DFT results

When ScMo₂Al₂In₂ (Imm2) is calculated with SCAN (remark: doubtful: it includes the strain energy of another functional's geometry), the energy of mixing from ScMo2Al4 and ScMo2In4 in the I4/mmm structure is 17.15 meV/atom.